WGeO₄ (space group P2/c, no. 13)
functional: PET-OMat-S (machine-learned potential)
energy relative to the Pnna structure: 82.59 meV/atom

InGaAlP3 (space group P3m1)
functional: TASK
mean electron effective mass: 0.19 electron masses

ordered Ga₀.₆Al₀.₄N (space group I4̄m2, no. 119), +1.5% strain along [001], no Poisson relaxation
functional: PBE
mean distance to the nearest neighbour: 1.947 Å
shortest distance from N to its first shell of neighbours: 1.920 Å
longest distance from N to its first shell of neighbours: 1.979 Å

Hf2SnS3Se3, sheet, -1.5% biaxial strain in its plane
functional: HSE06@PBE
theoretical smallest direct gap: 1.763 eV